Simulation summary

crystal & symmetry & case & theory & remark & energy of substitution [eV] \\
\hline
Pb4CdSnTe6 & P-3m1 & Ag substituting for Pb (site 2 of 2), 1 in 12 & DFT (LDA) & doubtful: it includes the strain energy of another functional's geometry & 1.2 \\
SnGeSiN$_4$ & No. 74 & point defect Sb$_\text{Ge}$, 1-in-4 replacement & PET-OMat-S (machine-learned potential) & - & 1.5 \\
NbWSSe$_3$ & No. 156 & point defect Ta$_\text{W}$, 1-in-4 replacement & PET-OMAD-S (machine-learned potential) & doubtful: it includes the strain energy of another functional's geometry & -0.8 \\
TaW$_2$Mo$_2$N$_5$ & No. 187 & point defect Nb$_\text{W}$, 1-in-8 replacement & MACE-MPA-0 (machine-learned potential) & - & -1.5 \\